crystal  symmetry  system  method  remark  result
Bi₂Sb₂SeTe₅  Pm  2D sheet, 2 layers  r²SCAN+D3(BJ)  -  mh* (harmonic average over directions) 0.605 mₑ
MgSiTe₃  R3m  2D sheet, 1 layer  LDA  doubtful: it includes the strain energy of another functional's geometry  formation enthalpy -0.1 eV per atom
cubic perovskite strontium titanium oxide  -  point defect Ti_Sr⁰, 35-atom cell, from the pure elements  MACE-MPA-0+D3(BJ) (machine-learned potential)  -  defect formation enthalpy ΔHf 4.8 eV
MgZn₃S₂Se₂  P3m1  (112̄0) face, 6.0 Å film  PET-OMAD-S+D3(BJ) (machine-learned potential)  -  surface energy σ 0.7 J m⁻²
WMo₂Si₆ (tungsten molybdenum silicide)  C222  -  HSE  -  theoretical band gap 0.4 eV
Ni3Sn2Bi2  C2/m  -  GGA-PBEsol  -  a 12.40 Å; b 4.085 Å; c-axis length 5.452 Å; ρ 10.42 g/cm^3; mean nearest-neighbor separation 2.626 Å; ∠(a, c) of the conventional cell 106.5 °
Ti₈C₅ (titanium carbide)  R3̄m  point defect Oᵢ⁰, 26-atom cell  GGA-PBE  -  greatest distance moved by any host atom 0.074 Å
Cs₂HfS₃ (cesium hafnium sulfide)  P2₁/m  (010) face, 7.7 Å film  GGA-PBEsol  -  theoretical band gap 2.5 eV